When the reaction [C2H3O2]* + Hf(OtBu)4 → OtBu* + [C2H3O2]Hf(OtBu)3 (Hf(OtBu)4 = tetrakis(tert-butoxo)hafnium) at a full inhibitor layer of acetic acid (bound by AcOH + OH* → C2H3O2* + H2O; 3.4 per nm²) on amorphous SiO2 surface with an OH density of 4.1 nm⁻² (A = 1.45 nm², P = 10 Pa) is calculated with transition-state theory on ωB97M-V//r²SCAN+rVV10 (remark: not checked against measurements; an unconfirmed saddle; one patch of a glass that a learned potential made; the slab has a lower form; with estimated vibrations), the log10 of the rate constant of the reaction from the adsorbed state in s⁻¹ (250 °C) is 3.1.
When the reaction [C5H7O2]* + Ru(tmm)(CO)3 → [C5H7O2]Ru(tmm)(CO)2* + CO (Ru(tmm)(CO)3 = tricarbonyl(trimethylenemethane)ruthenium) at a full inhibitor layer of acetylacetone (enol) (bound by Hacac + OH* → C5H7O2* + H2O; 2.0 per nm²), less one molecule per cell, on amorphous TiO2 surface with an OH density of 4.1 nm⁻² (A = 1.46 nm², P = 10 Pa) is calculated with transition-state theory on optB88-vdW//r²SCAN+rVV10 (remark: not checked against measurements; an unconfirmed saddle; one patch of a glass that a learned potential made; with estimated vibrations), the log10 of the rate constant of the reaction from the adsorbed state in s⁻¹ (250 °C) is -6.2.